{"compound": "SrBi2O6", "space_group": "#162", "system": "neutral Sr antisite on the Bi site (Sr_Bi), 27-atom supercell, elemental reference states", "method": "DFT-PBEsol", "defect formation enthalpy ΔHf [eV]": 2.40}
{"compound": "Co2HfCSi", "space_group": "#63", "system": "neutral Hf antisite on the Co site (Hf_Co), 30-atom supercell, elemental reference states", "method": "DFT-HSE06", "remark": "doubtful: it includes the strain energy of another functional's geometry", "defect formation enthalpy ΔHf [eV]": 1.11}